First-principles data

compound  system  method  remark  result
(101) face of α-cristobalite (SiO₂) bearing 4.9 single silanols (≡Si–OH) per square nanometre  reaction O-SnI3* + H2O → O-SnI2(OH)* + HI (co-reactant's ligand exchange; following O-H* + SnI4 → O-SnI3* + HI; the grafted Sn is bonded to one O of the surface), 1.63 nm² cell  transition-state theory on RPBE//r2SCAN+rVV10  r2SCAN+rVV10 missed its lab check on barriers; the saddle may be that of another motion  log10 of the pseudo-first-order rate constant (s⁻¹) for reaction of a free site with the gas at 1 Torr and 100 °C -10.9; log10 of the pseudo-first-order rate constant (s⁻¹) for reaction of a free site with the gas at 1 Torr and 200 °C -8.5; log10 of the pseudo-first-order rate constant (s⁻¹) for reaction of a free site with the gas at 1 Torr and 300 °C -7.0; log10 of the pseudo-first-order rate constant (s⁻¹) for reaction of a free site with the gas at 1 Torr and 400 °C -5.9
chlorine-passivated germanium (001) surface with 2×1 periodicity  reaction SiH2Cl2(g) + Cl* → H* + SiHCl3(g) (exchange with a surface group; the two bonds swap partners) at a surface Ge atom, 2.56 nm² cell  transition-state theory on HSE06-D3(BJ)//r2SCAN+rVV10  not checked against measurements  log10 of the gas-surface reaction rate in s⁻¹ per free site at a reactant gas pressure of 1 Torr and 300 °C -7.9; log10 of the gas-surface reaction rate in s⁻¹ per free site at a reactant gas pressure of 1 Torr and 400 °C -6.5; log10 of the gas-surface reaction rate in s⁻¹ per free site at a reactant gas pressure of 1 Torr and 500 °C -5.5; log10 of the surface reaction rate constant in s⁻¹, starting from the adsorbed state, at 300 °C 0.8; log10 of the surface reaction rate constant in s⁻¹, starting from the adsorbed state, at 400 °C 2.5; log10 of the surface reaction rate constant in s⁻¹, starting from the adsorbed state, at 500 °C 3.7
otherwise H-covered Si(110)  reaction SiH3CH3(g) → SiH3* + CH3* (dissociative adsorption) at two top atoms that face each other across a trough (bare Si and bare Si), 1.25 nm² cell  transition-state theory on r2SCAN+rVV10  this method missed its lab check on barriers  log10 of the gas-surface reaction rate in s⁻¹ per free site at a reactant gas pressure of 1 Torr and 400 °C -1.6; log10 of the gas-surface reaction rate in s⁻¹ per free site at a reactant gas pressure of 1 Torr and 600 °C -0.8; log10 of the gas-surface reaction rate in s⁻¹ per free site at a reactant gas pressure of 1 Torr and 800 °C -0.2; log10 of the gas-surface reaction rate in s⁻¹ per free site at a reactant gas pressure of 1 Torr and 1000 °C 0.2; log10 of the surface reaction rate constant in s⁻¹, starting from the adsorbed state, at 400 °C 6.1; log10 of the surface reaction rate constant in s⁻¹, starting from the adsorbed state, at 600 °C 7.1